rev-vdW-DF2 predicts that Ru substituting for one Ir atom 4.6 Å beneath the stepped Ir(211) surface has a h_Ru above the clean-surface top atomic plane of -4.59 Å, a Ru displacement from the ideal lattice site of 0.01 Å, a nearest Ru–Ir separation of 2.70 Å, a Ru Bader charge of 0.31 e and a maximum displacement of the host atoms of 0.02 Å.
rev-vdW-DF2 gives a single Ru-for-Al substitution 2.1 Å under the mixed Al–Co termination of CoAl(110) (remark: magnetic, but relaxed without spin) a h_Ru above the clean-surface top atomic plane of -2.01 Å, a Ru displacement from the ideal lattice site of 0.11 Å, a nearest Ru–Co separation of 2.38 Å, a nearest Ru–Al separation of 2.83 Å, a Ru Bader charge of -0.51 e and a maximum displacement of the host atoms of 0.09 Å.
rev-vdW-DF2 predicts that one ruthenium atom incorporated on the titanium sublattice of Ti5Si3 at 5.1 Å below the Si/Ti-terminated (0001) face has a h_Ru above the clean-surface top atomic plane of -5.10 Å, a Ru displacement from the ideal lattice site of 0.22 Å, a nearest Ru–Si separation of 2.47 Å, a Ru Bader charge of -0.87 e and a maximum displacement of the host atoms of 0.12 Å.
rev-vdW-DF2 gives the Pd(111) slab with a single Ru-for-Pd substitution at 4.5 Å depth a h_Ru above the clean-surface top atomic plane of -4.50 Å, a Ru displacement from the ideal lattice site of 0.01 Å, a nearest Ru–Pd separation of 2.71 Å, a Ru Bader charge of 0.33 e and a maximum displacement of the host atoms of 0.05 Å.
rev-vdW-DF2 predicts that a single Ru-for-Ni substitution 0.1 Å under the mixed Ni–Si termination of NiSi(010) (shortest axis b, longest axis c) has a h_Ru above the clean-surface top atomic plane of 0.11 Å, a Ru displacement from the ideal lattice site of 0.24 Å, a nearest Ru–Si separation of 2.33 Å, a nearest Ru–Ni separation of 2.71 Å, a Ru Bader charge of -0.80 e and a maximum displacement of the host atoms of 0.15 Å.
rev-vdW-DF2 predicts that Si-terminated TaSi2(10-12) with one Ta atom 1.2 Å below the surface replaced by Ru has a h_Ru above the clean-surface top atomic plane of -1.44 Å, a Ru displacement from the ideal lattice site of 0.24 Å, a nearest Ru–Si separation of 2.43 Å, a Ru Bader charge of -0.69 e and a maximum displacement of the host atoms of 0.11 Å.
rev-vdW-DF2 predicts that Ru substituting for one Al atom at a depth of 5.5 Å in Al-terminated γ-TiAl(110) (planes indexed using the cell with four atoms) has a h_Ru above the clean-surface top atomic plane of -5.56 Å, a Ru displacement from the ideal lattice site of 0.02 Å, a nearest Ru–Al separation of 2.76 Å, a nearest Ru–Ti separation of 2.77 Å, a Ru Bader charge of -2.22 e and a maximum displacement of the host atoms of 0.06 Å.
rev-vdW-DF2 predicts that a single Ru-for-Al substitution 2.1 Å under the mixed Al–Ni termination of NiAl(110) has a h_Ru above the clean-surface top atomic plane of -2.10 Å, a Ru displacement from the ideal lattice site of 0.03 Å, a nearest Ru–Ni separation of 2.48 Å, a nearest Ru–Al separation of 2.78 Å, a Ru Bader charge of -0.67 e and a maximum displacement of the host atoms of 0.15 Å.